When Ti4SnO10 (space group P-1, #2) is calculated with evGW0 from r2SCAN, the evGW0 direct band gap is 3.90 eV.